Relaxed structures from a DFT study of interstitial O near the interface of amorphous HfO2 on amorphous In2O3

They can include metastable forms and reference structures, such as a clean host or a free molecule. Learned potentials proposed many of the starting structures, and made any amorphous part.

A periodic cell (Hf40In52O159), relaxed in r2SCAN:
251
Lattice="11 0 0 0 11 0 0 0 26.2338" pbc="T T T"
O 10.886 9.5 0.022
Hf 7.711 8.166 0.213
Hf 5.588 5.474 0.32
O 9.523 7.16 0.271
O 5.85 9.484 0.253
O 10.995 4.59 0.406
O 3.905 6.456 0.528
In 9.832 0.244 0.61
O 1.077 0.823 0.566
In 1.813 5.713 0.575
O 7.728 0.889 0.733
O 2.722 3.687 0.989
O 2.82 9.661 1.139
In 5.728 0.348 1.387
In 0.766 2.919 1.415
In 4.363 8.287 1.431
O 3.777 1.272 1.591
O 6.508 7.209 1.66
O 8.669 9.357 1.669
O 9.913 1.988 1.87
In 10.714 8.334 1.916
In 7.931 2.858 2.034
O 5.576 4.608 2.1
O 1.492 7.241 2.092
In 2.132 0.143 2.459
O 6.096 2.021 2.632
In 4.185 3.067 2.693
O 1.013 4.736 2.882
O 8.244 4.7 3.054
O 0.21 10.176 3.086
O 5.632 10.139 3.202
O 1.371 1.94 3.282
In 7.498 9.145 3.336
O 4.269 7.466 3.397
In 6.481 5.934 3.454
In 10.156 5.327 3.605
O 9.976 7.441 3.722
In 2.363 6.422 3.778
In 10.292 1.39 3.894
O 8.255 1.946 4.054
O 3.493 4.499 4.172
In 6.339 0.918 4.539
O 7.134 7.562 4.526
O 2.7 10.528 4.483
O 4.338 1.978 4.626
O 10.421 3.395 4.734
In 1.567 3.586 4.655
In 4.25 9.017 4.846
O 7.897 10.399 4.939
In 0.818 9.58 5.067
O 2.252 8.02 5.271
O 6.404 4.98 5.394
In 8.29 3.556 5.452
O 1.242 5.573 5.531
O 10.704 0.434 5.679
O 9.22 5.464 5.659
In 8.949 7.492 5.654
In 4.791 3.684 5.804
In 3.208 0.84 6.111
O 5.121 10.667 6.134
O 6.687 2.364 6.169
O 1.827 2.507 6.413
O 10.369 8.85 6.467
O 4.628 7.883 6.629
In 8.994 10.51 6.664
In 10.74 4.885 6.992
In 2.624 6.676 6.959
In 6.022 6.3 7.118
O 4.182 5.163 7.229
O 7.579 7.861 7.196
O 4.215 2.299 7.441
O 9.62 3.041 7.372
In 0.327 1.529 7.506
O 1.881 10.816 7.533
In 6.009 1.303 7.798
In 5.743 9.272 7.872
O 1.575 4.942 8.067
O 7.409 10.716 8.079
O 10.069 6.409 8.294
O 10.133 0.045 8.392
In 2.96 3.538 8.543
O 7.285 5.109 8.541
O 1.69 7.623 8.53
In 0.353 9.188 8.569
O 4.703 10.896 8.936
In 8.253 7.101 9.087
O 5.934 7.586 9.119
O 1.519 2.06 9.32
In 8.702 3.42 9.282
In 2.658 0.224 9.541
O 6.64 2.343 9.515
In 0.722 5.978 9.654
O 9.517 8.827 9.683
O 10.488 4.231 9.903
In 8.613 10.754 10.008
In 6.046 4.449 10.12
O 4.074 4.074 10.174
O 1.367 9.867 10.386
O 9.305 1.722 10.594
In 5.571 0.825 10.747
O 6.619 9.986 10.838
In 0.364 2.739 11.049
O 7.851 4.218 11.215
O 7.894 7.239 11.191
In 5.658 7.934 11.174
O 3.604 1.029 11.264
O 0.404 7.109 11.336
O 3.551 7.372 11.28
O 1.698 4.674 11.372
O 5.727 5.818 11.72
In 9.656 8.231 11.769
In 3.648 5.346 11.925
In 1.948 8.522 11.892
O 8.91 10.214 12.15
O 6.63 1.266 12.442
In 8.287 2.545 12.364
In 7.665 5.75 12.735
O 1.048 1.628 12.759
O 10.223 3.614 12.778
In 0.251 5.409 12.756
In 3.096 2.132 12.955
O 4.4 3.677 13.14
In 6.999 10.322 13.124
O 5.799 8.645 13.193
O 0.177 9.007 13.203
O 9.528 6.678 13.347
O 3.089 9.058 13.569
In 10.181 10.75 13.719
O 9.253 1.579 13.981
O 7.201 3.572 14.065
O 1.545 4.012 14.161
O 4.021 6.064 14.168
O 1.093 6.633 14.209
Hf 0.157 2.642 14.539
O 3.67 0.972 14.581
O 6.738 6.062 14.572
Hf 4.502 8.085 14.737
Hf 5.388 4.368 14.789
In 2.208 10.41 14.83
Hf 10.544 7.77 14.936
O 8.998 9.28 14.877
O 6.929 0.331 15.097
O 0.504 0.552 15.158
Hf 2.393 5.526 15.401
O 9.66 3.652 15.531
Hf 7.947 2.308 15.552
O 1.053 8.801 15.767
O 3.544 3.922 15.947
O 6.132 8.418 15.881
Hf 4.958 0.625 16.147
O 3.839 9.761 16.081
O 5.905 2.642 16.186
O 9.258 6.564 16.156
O 3.25 7.204 16.294
Hf 7.185 6.878 16.43
O 0.563 5.403 16.54
O 9.132 0.981 16.555
O 0.929 2.509 16.568
Hf 8.177 10.183 16.566
O 5.719 5.398 16.693
Hf 9.535 4.788 17.189
O 10.181 9.856 17.253
Hf 0.087 0.762 17.427
O 8.073 3.318 17.4
O 1.698 5.171 17.445
Hf 2.251 8.561 17.393
O 6.258 10.73 17.445
O 3.709 1.234 17.599
Hf 2.627 3.035 17.628
O 7.989 8.432 17.724
O 1.673 10.496 17.801
Hf 6.3 4.051 17.99
O 7.704 5.688 18.22
O 0.659 7.58 18.261
O 4.433 3.517 18.532
O 10.611 4.509 18.837
Hf 9.95 8.704 18.88
O 8.375 10.489 18.885
O 1.505 1.675 18.955
O 10.085 1.587 19.056
Hf 6.533 9.726 19.133
O 3.202 9.051 19.201
O 5.868 7.86 19.35
Hf 2.939 0.165 19.371
Hf 1.159 5.905 19.508
O 2.134 3.929 19.585
O 3.126 6.287 19.607
O 9.092 7.221 19.946
O 4.964 10.791 19.888
Hf 0.245 2.965 20.114
O 6.176 4.507 20.066
Hf 7.19 6.434 20.186
O 10.489 9.963 20.322
Hf 8.916 0.664 20.453
Hf 4.093 3.723 20.499
Hf 4.044 7.683 20.525
O 7.192 1.847 20.607
O 3.676 1.757 20.764
O 0.52 7.472 20.763
O 7.125 10.269 21.1
O 0.294 4.955 21.227
O 1.964 10.772 21.195
O 9.583 2.542 21.344
O 8.429 5.182 21.333
Hf 5.615 0.824 21.539
O 5.513 6.669 21.497
Hf 7.446 3.534 21.842
Hf 0.859 9.163 21.793
Hf 9.882 6.586 21.895
O 1.095 2.511 21.986
O 3.183 4.743 21.98
O 7.816 7.646 22.008
O 5.363 2.903 22.148
O 2.812 8.09 22.062
O 9.284 0.173 22.394
O 10.018 8.577 22.695
O 4.258 10.959 22.729
Hf 2.466 1.097 22.815
Hf 8.037 9.594 22.902
Hf 1.317 4.465 23.049
O 6.467 4.802 23.225
Hf 10.226 1.821 23.278
O 0.629 6.474 23.278
Hf 6.509 6.821 23.375
O 6.777 0.351 23.543
O 8.2 2.794 23.515
Hf 4.442 4.418 23.608
O 6.163 8.85 23.653
O 0.793 0.596 23.751
O 2.983 2.842 23.824
O 1.188 9.052 23.849
O 9.177 6.317 23.919
O 10.744 3.68 24.017
O 4.574 6.454 23.952
Hf 2.646 7.327 24.023
O 2.512 5.248 24.522
Hf 5.033 10.324 24.534
Hf 10.485 7.894 24.717
O 8.585 9.053 24.826
O 3.12 0.433 24.861
O 3.555 8.919 24.931
O 9.367 1.161 25.024
Hf 7.43 1.79 25.102
In 9.395 4.78 25.347
O 6.886 6.58 25.427
O 4.98 3.888 25.499
O 5.476 1.145 25.591
O 1.311 7.413 25.637
Hf 1.816 10.068 25.606
In 3.541 2.245 25.876
O 7.822 3.631 26.193

A periodic cell (Hf40In52O159, charge +2, net moment 2 μB), relaxed in r2SCAN:
251
Lattice="11 0 0 0 11 0 0 0 26.2338" pbc="T T T"
O 10.876 9.471 0.011
Hf 7.707 8.131 0.204
Hf 5.508 5.507 0.303
O 9.514 7.171 0.324
O 5.832 9.486 0.253
O 1.06 0.788 0.535
O 10.94 4.55 0.464
In 9.779 0.184 0.618
In 1.805 5.632 0.558
O 3.829 6.474 0.592
O 7.711 0.859 0.723
O 2.683 3.648 0.978
In 0.731 2.794 1.232
O 2.702 9.578 1.177
In 5.731 0.361 1.374
In 4.359 8.324 1.443
O 3.776 1.258 1.574
O 6.429 7.25 1.657
O 8.622 9.371 1.668
O 9.875 1.956 1.841
In 10.637 8.392 1.905
In 7.917 2.896 2.014
O 5.549 4.63 2.083
O 1.482 7.295 2.124
In 2.115 0.17 2.435
O 6.095 2.039 2.622
In 4.169 3.08 2.671
O 1.079 5.145 2.848
O 8.225 4.787 2.95
O 0.18 10.236 3.053
O 1.374 2.065 3.188
O 5.569 10.186 3.208
In 7.42 9.197 3.322
In 6.473 5.956 3.434
In 10.101 5.414 3.538
O 4.228 7.571 3.454
O 10.027 7.524 3.751
In 10.288 1.498 3.863
In 2.424 6.529 3.914
O 8.249 2.078 4.09
O 3.497 4.545 4.157
O 7.15 7.587 4.492
O 2.647 10.613 4.474
In 6.319 1.002 4.551
O 4.33 2.041 4.626
O 10.465 3.532 4.579
In 1.574 3.691 4.6
In 4.217 9.123 4.899
O 7.845 10.482 4.898
In 0.764 9.667 5.035
O 6.405 5.032 5.404
O 2.213 8.133 5.388
In 8.271 3.637 5.508
O 10.67 0.539 5.645
O 9.241 5.525 5.635
O 1.318 5.634 5.605
In 8.936 7.554 5.648
In 4.779 3.747 5.813
In 3.161 0.938 6.095
O 6.663 2.409 6.222
O 5.061 10.73 6.164
O 1.786 2.63 6.378
O 10.327 8.965 6.46
In 8.926 10.639 6.618
O 4.593 7.944 6.694
In 10.77 4.994 6.99
In 2.63 6.817 7.101
O 4.172 5.23 7.244
In 6.022 6.353 7.156
O 7.571 7.903 7.18
O 9.614 3.16 7.33
In 0.299 1.646 7.484
O 4.158 2.365 7.464
O 1.837 10.954 7.529
In 5.949 1.376 7.869
In 5.722 9.341 7.913
O 7.363 10.779 8.073
O 1.578 5.145 8.159
O 10.047 0.185 8.34
O 10.083 6.525 8.275
In 2.97 3.701 8.541
In 0.254 9.347 8.48
O 7.277 5.154 8.589
O 1.702 7.824 8.761
O 4.679 10.952 9.018
In 8.254 7.188 9.1
O 5.99 7.648 9.135
O 1.487 2.25 9.303
In 8.637 3.445 9.283
In 2.646 0.464 9.511
O 6.607 2.383 9.591
In 0.568 6.004 9.747
O 9.527 8.886 9.696
O 10.418 4.282 9.865
In 8.593 10.812 9.998
O 4.053 4.206 10.199
In 6.044 4.511 10.206
O 1.211 10.171 10.292
O 9.31 1.796 10.609
In 5.563 0.827 10.889
O 6.661 10.015 10.871
In 2.087 8.469 10.96
In 0.328 2.88 11.067
O 3.721 7.36 11.092
O 7.921 7.28 11.23
In 5.781 7.992 11.214
O 3.576 1.155 11.294
O 7.851 4.263 11.271
O 0.449 7.209 11.416
O 1.639 4.79 11.502
O 5.754 5.881 11.816
In 9.663 8.271 11.865
In 3.661 5.394 11.989
O 9.009 10.308 12.073
In 8.29 2.598 12.408
O 6.71 1.233 12.532
O 0.968 1.601 12.698
O 10.254 3.685 12.839
In 7.671 5.779 12.841
In 3.044 2.231 13.018
In 0.252 5.525 12.985
O 2.653 9.431 12.987
O 4.486 3.66 13.1
In 10.555 0.012 13.243
O 5.684 8.802 13.235
In 7.194 10.286 13.251
O 9.495 6.712 13.414
O 0.009 9.017 13.399
O 2.971 8.248 13.514
O 9.281 1.575 13.983
O 7.28 3.699 14.165
O 1.62 3.935 14.207
O 3.97 5.972 14.195
O 3.648 1.053 14.601
Hf 0.144 2.65 14.592
O 6.523 6.269 14.599
Hf 5.366 4.343 14.81
O 0.76 6.413 14.812
Hf 4.782 7.91 14.848
O 8.626 9.184 14.75
In 2.283 10.489 14.922
O 6.934 0.366 15.147
O 0.503 0.551 15.096
Hf 10.456 8.059 15.125
Hf 7.978 2.237 15.576
O 9.722 3.631 15.641
Hf 2.421 5.491 15.55
O 1.286 8.822 15.674
O 4.023 9.721 15.801
O 3.609 3.843 15.947
Hf 4.991 0.625 16.149
O 6.252 8.443 16.051
O 5.939 2.609 16.189
O 9.249 6.478 16.278
O 3.386 7.156 16.37
Hf 7.245 6.817 16.537
Hf 8.1 10.077 16.504
O 9.153 0.853 16.561
O 0.92 2.419 16.595
O 5.773 5.33 16.725
O 10.109 9.416 16.901
Hf 9.446 4.699 17.306
Hf 0.101 0.728 17.382
O 1.757 5.027 17.401
Hf 2.24 8.444 17.405
O 8.072 3.208 17.456
O 6.262 10.721 17.488
O 3.706 1.119 17.594
Hf 2.601 3.084 17.649
O 7.938 8.344 17.829
O 1.605 10.399 17.782
Hf 6.281 3.955 18.016
O 0.651 7.448 18.135
O 7.705 5.578 18.288
O 4.439 3.393 18.555
O 10.642 4.407 18.816
Hf 9.916 8.599 18.814
O 8.496 10.385 18.812
O 1.531 1.625 18.942
O 10.116 1.516 19.034
Hf 6.59 9.651 19.124
O 3.19 9.002 19.172
Hf 2.962 0.114 19.347
Hf 1.236 5.78 19.401
O 5.874 7.802 19.382
O 2.163 3.848 19.649
O 3.173 6.24 19.593
O 9.106 7.153 19.936
O 4.98 10.666 19.922
Hf 0.274 2.875 20.133
O 6.159 4.439 20.096
Hf 7.177 6.373 20.242
O 10.526 9.859 20.247
Hf 8.964 0.568 20.427
Hf 4.119 3.631 20.526
Hf 4.055 7.648 20.521
O 7.226 1.761 20.595
O 0.562 7.373 20.676
O 3.703 1.662 20.777
O 7.211 10.195 21.056
O 0.319 4.863 21.204
O 1.964 10.699 21.196
O 9.615 2.439 21.341
O 8.46 5.094 21.314
Hf 5.647 0.736 21.537
O 5.498 6.625 21.539
Hf 0.875 9.058 21.738
Hf 7.474 3.45 21.833
Hf 9.938 6.487 21.849
O 1.117 2.416 22
O 3.226 4.683 21.997
O 7.826 7.55 22.012
O 2.824 8.021 22.074
O 5.399 2.812 22.161
O 9.349 0.073 22.373
O 10.039 8.478 22.653
O 4.277 10.882 22.73
Hf 2.497 1.01 22.808
Hf 8.069 9.514 22.879
Hf 1.351 4.394 23.03
O 6.491 4.739 23.218
O 0.666 6.401 23.239
Hf 10.264 1.726 23.277
Hf 6.518 6.76 23.398
O 6.805 0.281 23.504
O 8.26 2.752 23.514
Hf 4.474 4.349 23.616
O 6.183 8.788 23.659
O 0.841 0.518 23.806
O 3.02 2.772 23.812
O 1.175 8.965 23.842
O 9.221 6.238 23.926
O 10.812 3.579 24.047
O 4.6 6.378 24.046
Hf 2.646 7.26 24.032
O 2.516 5.179 24.531
Hf 5.043 10.266 24.534
Hf 10.481 7.821 24.704
O 8.598 8.981 24.805
O 3.153 0.377 24.88
O 3.537 8.869 24.947
O 9.377 1.069 25.009
Hf 7.448 1.727 25.075
In 9.399 4.657 25.289
O 4.971 3.866 25.533
O 6.906 6.526 25.454
Hf 1.79 10.04 25.547
O 5.491 1.116 25.552
O 1.278 7.314 25.645
In 3.568 2.21 25.854
O 7.849 3.542 26.162

A periodic cell (Hf40In52O159), relaxed in r2SCAN:
251
Lattice="11 0 0 0 11 0 0 0 26.2338" pbc="T T T"
O 10.892 9.49 0.006
Hf 7.723 8.141 0.209
O 5.846 9.477 0.246
Hf 5.547 5.507 0.313
O 9.53 7.161 0.273
O 10.988 4.573 0.391
O 3.866 6.48 0.53
In 9.843 0.231 0.634
O 1.065 0.839 0.559
In 1.792 5.706 0.599
O 7.737 0.866 0.74
O 2.717 3.688 0.986
O 2.797 9.683 1.109
In 5.728 0.355 1.378
In 0.758 2.913 1.4
In 4.329 8.31 1.434
O 3.778 1.282 1.583
O 6.474 7.215 1.641
O 8.657 9.342 1.667
O 9.898 1.994 1.882
In 10.707 8.333 1.901
In 7.922 2.875 2.03
O 5.561 4.624 2.088
O 1.496 7.267 2.087
In 2.116 0.158 2.441
O 6.092 2.03 2.628
In 4.178 3.082 2.686
O 0.997 4.768 2.878
O 8.241 4.745 2.989
O 0.181 10.2 3.051
O 5.599 10.165 3.2
O 1.362 1.963 3.277
In 7.459 9.177 3.322
In 6.484 5.938 3.444
O 4.236 7.506 3.408
In 10.132 5.346 3.602
O 10.015 7.469 3.75
In 2.341 6.455 3.794
In 10.274 1.443 3.904
O 8.231 2.009 4.086
O 3.485 4.519 4.165
O 7.138 7.575 4.496
O 2.655 10.563 4.484
In 6.313 0.954 4.559
O 4.328 2.001 4.636
In 1.559 3.616 4.645
O 10.415 3.433 4.755
In 4.203 9.049 4.86
O 7.857 10.437 4.923
In 0.762 9.598 5.025
O 2.208 8.059 5.29
O 6.393 4.999 5.407
In 8.271 3.575 5.518
O 9.196 5.49 5.648
O 1.25 5.598 5.551
O 10.679 0.473 5.677
In 8.926 7.519 5.656
In 4.771 3.712 5.811
In 3.172 0.873 6.118
O 6.663 2.372 6.223
O 5.062 10.677 6.152
O 1.805 2.559 6.419
O 10.327 8.906 6.461
In 8.946 10.568 6.648
O 4.581 7.906 6.651
In 10.728 4.935 6.984
In 2.591 6.734 6.998
In 5.988 6.331 7.145
O 4.146 5.194 7.226
O 7.542 7.882 7.181
O 9.593 3.108 7.409
In 0.299 1.592 7.514
O 4.179 2.334 7.46
O 1.852 10.9 7.571
In 5.968 1.368 7.893
In 5.689 9.329 7.877
O 1.532 5.013 8.114
O 7.365 10.761 8.077
O 10.019 6.444 8.279
O 10.074 0.12 8.373
In 2.942 3.613 8.542
In 0.31 9.276 8.533
O 7.24 5.147 8.6
O 1.633 7.692 8.571
O 4.677 10.943 9.02
In 8.219 7.171 9.097
O 5.928 7.658 9.127
O 1.469 2.167 9.337
In 8.659 3.497 9.33
In 2.628 0.347 9.578
O 6.591 2.389 9.615
In 0.638 6.045 9.681
O 9.507 8.857 9.678
O 10.42 4.339 9.976
In 8.596 10.815 9.988
O 4.014 4.221 10.171
In 6.005 4.495 10.202
O 1.256 10.01 10.35
O 9.29 1.815 10.62
In 5.543 0.839 10.893
O 6.646 10.036 10.88
In 0.334 2.861 11.083
O 3.524 7.405 11.127
O 7.862 7.306 11.208
In 5.624 8.026 11.178
O 3.564 1.221 11.279
O 7.806 4.29 11.308
O 0.37 7.123 11.412
O 1.637 4.732 11.538
In 1.921 8.562 11.684
O 5.688 5.917 11.764
In 9.627 8.267 11.814
In 3.614 5.421 11.957
O 9.031 10.304 12.043
In 8.279 2.618 12.428
O 6.702 1.25 12.532
O 0.945 1.589 12.74
In 7.603 5.867 12.797
O 10.227 3.671 12.871
In 0.188 5.51 12.943
O 3.138 9.828 12.949
In 3.03 2.237 13.037
O 4.475 3.676 13.099
O 5.812 8.724 13.21
In 7.188 10.299 13.202
O 0.209 9.002 13.256
O 9.454 6.78 13.421
In 10.467 10.947 13.374
O 3.115 8.462 13.625
O 9.26 1.573 14.005
O 7.255 3.653 14.2
O 1.609 3.932 14.232
O 3.953 5.99 14.178
Hf 0.146 2.638 14.589
O 6.505 6.229 14.59
O 8.819 9.373 14.632
O 3.638 1.109 14.67
Hf 5.357 4.332 14.807
O 0.756 6.423 14.754
Hf 4.765 7.918 14.784
In 2.312 10.441 14.801
O 6.915 0.361 15.144
O 0.524 0.533 15.131
Hf 10.476 8.053 15.097
Hf 2.415 5.504 15.527
Hf 7.961 2.221 15.597
O 9.719 3.624 15.65
O 1.252 8.854 15.675
O 3.609 3.869 15.95
O 6.381 8.504 15.895
O 3.984 9.726 15.93
Hf 4.966 0.614 16.174
O 5.931 2.609 16.235
O 9.229 6.5 16.246
O 3.4 7.156 16.36
Hf 7.228 6.831 16.527
Hf 8.098 10.053 16.474
O 9.154 0.829 16.571
O 0.923 2.437 16.599
O 5.766 5.347 16.731
O 10.065 9.328 16.876
Hf 9.438 4.71 17.292
Hf 0.113 0.758 17.382
O 1.747 5.041 17.382
Hf 2.288 8.502 17.359
O 8.078 3.213 17.472
O 6.283 10.725 17.496
O 3.703 1.135 17.632
Hf 2.6 3.106 17.648
O 7.904 8.345 17.828
O 1.551 10.404 17.845
Hf 6.28 3.963 18.01
O 0.696 7.474 18.109
O 7.709 5.588 18.278
O 4.436 3.419 18.552
O 10.638 4.435 18.8
Hf 9.948 8.607 18.814
O 8.524 10.379 18.804
O 1.529 1.655 18.948
O 10.112 1.549 19.029
Hf 6.609 9.662 19.125
O 3.2 9.023 19.161
Hf 2.956 0.132 19.358
Hf 1.244 5.812 19.37
O 5.867 7.816 19.356
O 2.163 3.875 19.635
O 3.181 6.254 19.583
O 9.105 7.172 19.917
O 4.985 10.669 19.932
Hf 0.273 2.908 20.129
O 6.162 4.454 20.09
Hf 7.178 6.39 20.227
O 10.533 9.888 20.246
Hf 8.975 0.583 20.42
Hf 4.124 3.647 20.523
Hf 4.058 7.67 20.503
O 7.23 1.778 20.585
O 0.548 7.407 20.638
O 3.705 1.68 20.772
O 7.227 10.22 21.05
O 0.324 4.895 21.183
O 1.963 10.726 21.205
O 9.614 2.465 21.337
O 8.461 5.113 21.298
Hf 5.654 0.751 21.537
O 5.507 6.65 21.514
Hf 0.88 9.079 21.729
Hf 7.476 3.467 21.826
Hf 9.938 6.509 21.836
O 1.122 2.445 21.988
O 3.228 4.7 21.978
O 7.828 7.575 21.99
O 2.82 8.044 22.047
O 5.402 2.828 22.151
O 9.355 0.1 22.37
O 10.04 8.504 22.636
O 4.282 10.909 22.729
Hf 2.5 1.042 22.815
Hf 8.075 9.539 22.877
Hf 1.35 4.425 23.018
O 6.489 4.765 23.194
O 0.672 6.438 23.208
Hf 10.259 1.76 23.282
Hf 6.523 6.784 23.385
O 6.809 0.3 23.503
O 8.239 2.753 23.506
Hf 4.468 4.381 23.613
O 6.186 8.814 23.636
O 0.842 0.57 23.817
O 3.017 2.805 23.81
O 1.181 9.014 23.819
O 9.224 6.266 23.895
O 10.781 3.631 23.995
O 4.601 6.415 23.994
Hf 2.651 7.291 24.014
O 2.528 5.213 24.498
Hf 5.051 10.286 24.536
Hf 10.491 7.856 24.687
O 8.601 9 24.795
O 3.161 0.418 24.865
O 3.545 8.902 24.911
O 9.384 1.093 25.015
Hf 7.458 1.747 25.095
In 9.409 4.716 25.302
O 6.915 6.54 25.429
O 4.989 3.881 25.514
Hf 1.799 10.081 25.55
O 5.503 1.125 25.567
O 1.292 7.353 25.605
In 3.552 2.24 25.87
O 7.861 3.566 26.166

A periodic cell (Hf40In52O159, charge -2), relaxed in r2SCAN:
251
Lattice="11 0 0 0 11 0 0 0 26.2338" pbc="T T T"
O 10.864 9.502 0.036
Hf 7.694 8.163 0.231
Hf 5.552 5.488 0.337
O 9.502 7.172 0.291
O 5.816 9.482 0.27
O 10.975 4.574 0.405
In 9.818 0.248 0.61
O 1.054 0.831 0.574
In 1.788 5.705 0.565
O 3.872 6.46 0.566
O 7.714 0.879 0.735
O 2.702 3.681 1
O 2.787 9.662 1.137
In 5.714 0.345 1.399
In 0.744 2.917 1.436
In 4.331 8.295 1.463
O 3.759 1.266 1.603
O 6.476 7.203 1.671
O 8.636 9.343 1.699
O 9.888 1.974 1.892
In 10.689 8.315 1.924
In 7.91 2.854 2.046
O 5.557 4.603 2.111
O 1.475 7.226 2.093
In 2.109 0.132 2.471
O 6.075 2.013 2.648
In 4.165 3.058 2.713
O 0.994 4.718 2.89
O 8.249 4.716 3.004
O 0.189 10.158 3.088
O 5.606 10.138 3.223
O 1.351 1.925 3.289
O 4.234 7.478 3.425
In 7.467 9.139 3.372
In 6.497 5.906 3.467
In 10.144 5.301 3.649
In 2.332 6.406 3.792
O 10.012 7.423 3.763
In 10.261 1.374 3.916
O 8.216 1.951 4.08
O 3.469 4.487 4.189
O 7.168 7.526 4.53
O 2.663 10.516 4.513
In 6.301 0.911 4.58
O 4.31 1.968 4.657
O 10.398 3.365 4.729
In 1.541 3.57 4.675
In 4.213 9.006 4.898
O 7.865 10.408 4.958
In 0.782 9.55 5.068
O 2.229 7.996 5.294
O 6.396 4.952 5.411
In 8.267 3.51 5.521
O 1.194 5.547 5.54
O 10.68 0.408 5.691
O 9.207 5.413 5.689
In 8.974 7.446 5.699
In 4.764 3.674 5.84
In 3.174 0.821 6.162
O 6.636 2.336 6.226
O 5.071 10.657 6.178
O 1.782 2.459 6.404
O 10.359 8.844 6.481
O 4.622 7.884 6.676
In 8.971 10.479 6.686
In 2.594 6.646 6.978
In 10.702 4.821 7.075
O 4.175 5.168 7.231
In 6.017 6.29 7.167
O 7.582 7.851 7.198
O 9.539 2.968 7.344
In 0.314 1.5 7.537
O 4.162 2.306 7.491
O 1.866 10.802 7.619
In 5.95 1.307 7.886
In 5.72 9.263 7.945
O 1.582 4.925 8.063
O 7.375 10.724 8.077
O 10.076 6.45 8.249
O 10.112 0.033 8.411
O 1.684 7.608 8.546
O 7.268 5.083 8.585
In 0.377 9.187 8.642
In 2.957 3.547 8.656
O 4.672 10.883 9.024
In 8.274 7.1 9.102
O 5.999 7.556 9.145
O 1.503 2.055 9.34
In 8.607 3.356 9.284
O 6.587 2.336 9.602
In 2.625 0.223 9.667
O 10.432 4.2 9.675
In 0.699 5.962 9.663
O 9.525 8.813 9.681
In 8.598 10.742 10.003
O 4.073 4.239 10.202
In 6.055 4.503 10.248
O 1.369 9.829 10.513
O 9.297 1.733 10.613
O 6.678 9.947 10.803
In 5.564 0.742 10.878
In 0.317 2.858 11.008
O 3.665 7.457 11.123
O 7.968 7.22 11.217
In 5.735 7.952 11.224
O 3.603 1.178 11.308
O 7.882 4.221 11.269
O 1.611 4.612 11.271
O 0.396 7.11 11.32
O 5.771 5.86 11.844
In 9.715 8.234 11.812
In 3.592 5.477 11.967
In 2.04 8.373 12.019
O 9.05 10.24 12.066
In 8.287 2.537 12.421
O 6.734 1.14 12.486
O 0.961 1.55 12.666
O 10.26 3.696 12.777
In 7.779 5.784 12.788
In 0.348 5.506 12.909
In 3.048 2.28 13.026
O 4.387 3.808 13.154
O 5.924 8.661 13.237
O 2.174 6.428 13.346
O 0.232 8.997 13.298
In 7.247 10.258 13.276
In 10.563 10.961 13.271
O 9.632 6.778 13.442
O 3.252 9.172 13.538
O 9.317 1.533 13.973
O 7.24 3.458 14.097
O 1.633 3.852 14.139
O 4.431 6.158 14.41
Hf 0.138 2.609 14.503
O 3.671 1.058 14.596
O 7.062 5.937 14.697
O 8.759 9.297 14.703
Hf 5.5 4.389 14.819
Hf 4.619 8.167 14.795
In 2.3 10.437 14.828
O 0.561 0.559 15.123
O 6.915 0.369 15.156
Hf 10.426 8.05 15.16
Hf 2.541 5.617 15.284
O 0.465 6.143 15.274
O 9.735 3.704 15.508
Hf 7.977 2.32 15.667
O 1.209 8.803 15.684
O 3.585 3.977 15.92
O 6.255 8.4 15.916
O 3.878 9.799 16.137
Hf 4.962 0.721 16.174
O 5.894 2.628 16.196
O 3.282 7.232 16.326
O 9.311 6.66 16.465
Hf 8.079 10.114 16.492
O 9.166 0.869 16.562
O 0.833 2.571 16.573
Hf 7.241 6.782 16.553
Hf 10.512 5.04 16.747
O 5.76 5.321 16.69
O 10.06 9.43 16.912
O 1.615 5.082 17.248
Hf 0.09 0.836 17.368
O 8.037 3.272 17.435
Hf 2.248 8.551 17.398
O 6.245 10.777 17.478
O 3.653 1.262 17.601
Hf 2.617 3.226 17.596
O 7.848 8.443 17.84
O 1.522 10.478 17.827
Hf 6.367 4.048 18.066
O 0.624 7.51 18.164
O 7.394 5.803 18.41
O 4.423 3.539 18.547
O 10.629 4.57 18.748
Hf 9.85 8.656 18.807
O 8.469 10.467 18.822
O 1.492 1.76 18.91
O 10.09 1.582 19.039
Hf 6.561 9.747 19.129
O 3.133 9.116 19.208
Hf 2.908 0.231 19.325
Hf 1.172 5.902 19.443
O 3.122 6.367 19.533
O 5.802 7.952 19.468
O 2.131 3.982 19.606
O 4.941 10.803 19.893
O 9.033 7.263 19.99
Hf 0.199 3.021 20.059
O 6.123 4.456 20.21
Hf 7.102 6.452 20.269
O 10.471 9.92 20.258
Hf 8.936 0.649 20.427
Hf 4.081 3.712 20.509
Hf 3.996 7.745 20.518
O 7.186 1.829 20.609
O 0.514 7.46 20.71
O 3.649 1.757 20.777
O 7.16 10.279 21.079
O 0.26 4.963 21.201
O 1.911 10.803 21.186
O 9.566 2.542 21.323
O 8.408 5.186 21.357
Hf 5.599 0.817 21.534
O 5.415 6.7 21.558
Hf 0.822 9.163 21.742
Hf 7.414 3.532 21.831
Hf 9.872 6.579 21.865
O 1.073 2.527 21.958
O 3.178 4.761 21.986
O 7.773 7.648 22.073
O 2.767 8.122 22.071
O 5.342 2.857 22.206
O 9.304 0.159 22.376
O 9.997 8.569 22.673
O 4.237 10.959 22.734
Hf 2.441 1.105 22.791
Hf 8.023 9.593 22.903
Hf 1.3 4.468 23.017
O 6.432 4.813 23.229
O 0.64 6.487 23.237
Hf 10.211 1.83 23.256
Hf 6.44 6.836 23.405
O 6.77 0.344 23.544
O 8.19 2.799 23.518
Hf 4.415 4.411 23.621
O 6.132 8.866 23.674
O 0.784 0.631 23.771
O 2.959 2.845 23.821
O 1.138 9.069 23.844
O 9.21 6.311 23.935
O 10.734 3.684 24.003
O 4.529 6.451 24.019
Hf 2.599 7.33 24.01
O 2.469 5.243 24.526
Hf 5 10.334 24.541
Hf 10.459 7.897 24.705
O 8.565 9.049 24.832
O 3.102 0.444 24.87
O 3.513 8.93 24.922
O 9.355 1.151 25.014
Hf 7.42 1.78 25.094
In 9.381 4.757 25.335
O 6.87 6.575 25.444
O 4.952 3.894 25.519
O 5.462 1.147 25.599
O 1.273 7.405 25.629
Hf 1.784 10.082 25.588
In 3.518 2.247 25.882
O 7.816 3.609 26.194
